Simulation summary

Compound & Space group & Functional & ρ [g/cc] & E_hull (compound itself excluded from the hull) [meV per atom] & E_coh [eV atom⁻¹] & Density of states at the Fermi level [per eV per atom] \\
\hline
rhombohedral Al₄Co₂Mn & R3̄m & DFT-r2SCAN & 5.03 & 21 & 4.28 & 0.33 \\
monoclinic Co₂Fe₁₃ & C2/m & DFT-r2SCAN & 8.07 & 7 & 4.74 & 0.67 \\